cubic PtPdScCa in #216 by r²SCAN → unscreened free-carrier plasma energy ħω_p 5.85 eV, lowest plasmon energy ħω_pl 10.97 eV, Q_LSP (−ε′/ε″) at 633 nm 0.65, absorptance averaged over the solar spectrum in the opaque limit 35 %, T_lum (film thickness 10 nm) 41 %, absorptive part ε2 of the interband dielectric function averaged from 800 to 2500 nm 25
Mg2Sb in P4/nmm by r²SCAN → unscreened free-carrier plasma energy ħω_p 5.34 eV, unscreened plasma energy (minimum over polarisation directions) 3.85 eV, lowest plasmon energy ħω_pl 13.26 eV, absorptance averaged over the solar spectrum in the opaque limit 46 %, T_lum (film thickness 10 nm) 33 %, spectral width of the hyperbolic regime 0.00 eV
cubic Zn₁₃Sr in #226 by r²SCAN → unscreened free-carrier plasma energy ħω_p 3.64 eV, lowest plasmon energy ħω_pl 11.64 eV, Q_LSP (−ε′/ε″) at 633 nm 0.19, absorptance averaged over the solar spectrum in the opaque limit 32 %, T_lum (film thickness 10 nm) 10 %, absorptive part ε2 of the interband dielectric function averaged from 800 to 2500 nm 54
hexagonal cesium graphite in #180 by r²SCAN → unscreened free-carrier plasma energy ħω_p 3.83 eV, unscreened plasma energy (minimum over polarisation directions) 0.69 eV, lowest plasmon energy ħω_pl 2.39 eV, width of the transparency window above the plasmon 0.66 eV, Q_LSP (−ε′/ε″) at 633 nm 1.6, absorptance averaged over the solar spectrum in the opaque limit 53 %; vs experiment: CsC8 (phase not stated): plasma energy = 2 eV (single crystal, along c, approximate, effective Drude value, E parallel to c, polarized optical reflectance)